r²SCAN+rVV10 predicts that a surface Ti atom (bonded to 8 Si, and to O of the adsorbate; 0.1 Å above the adsorbate-free surface's top heavy atom; one of 2 alike) beside intact adsorbed Si(OEt)4 on clean C54-TiSi2(001) slab (at a coverage of 0.64/nm²) (remark: the thin slab distorts; the surface is metastable, as it has a lower form) has a distance from Ti to its nearest bonded Si neighbour of 2.60 Å, a d_max(Ti–Si) of 2.90 Å and a substrate–adsorbate bond distance d(Ti–O) of 2.03 Å.